Simulation summary

## BaCu₂SeS (I4mm)
r2SCAN meta-GGA results
crystallographic density D_x: 6.14 g/cc
formation energy with respect to competing phases: 31 meV per atom
atomization energy per atom: 4.13 eV/atom

## ThSiH (Cmcm)
r2SCAN+rVV10 results
cell volume per atom: 16.5 Å³ per atom

## BaRhP (P2₁3)
r2SCAN meta-GGA results
rms Fermi velocity: 4.16 10⁵ m/s

## K₂GeAs₂ (Ibam)
r2SCAN+rVV10 results
magnetic moment: 0.00 Bohr magnetons per atom

## Al4Si7P5 (P-4m2)
r2SCAN meta-GGA results
orientationally averaged coefficient of linear thermal expansion α_L at 300 K from fully quasiharmonic r²SCAN calculations: 3.6 ppm/K
proportion of the expansion from positive-γ modes canceled by negative-γ modes at 300 K in r²SCAN: 27 %

## Cu₃NbSe₂S₂ (F4̄3m)
r2SCAN+rVV10 results
cell volume per atom: 21.1 Å³ per atom

## CaTl₂In (P4/mmm)
DFT (PBEsol) results
formation enthalpy: -0.31 eV/atom

## CaIrSn (P6̄2m)
r2SCAN meta-GGA results
cell volume per atom: 21.4 Å³ per atom

## LiTlO₂ (R3̄m)
r2SCAN meta-GGA results
cell volume per atom: 11.9 Å³ per atom

## RbSrBi₂O₆ (Fm3̄m), wavelength: 633, thickness: 10
PBE, for the best-conducting or the mean polarisation results
lowest plasmon resonance energy (max-conductivity or avg. polarization): 1.40 eV
photon energy at which the imaginary part of the interband dielectric function reaches 1 (highest-conductivity polarization or polarization average): 1.37 eV

## AgAsS₂ (C2/c)
r2SCAN+rVV10 results
magnetic moment: 0.00 Bohr magnetons per atom

## LiLa₂SbO₆ (R3̄)
PBEsol, of the electrons alone, at long wavelengths results
refractive index n: 2.159
refractive index anisotropy (Δn): 0.066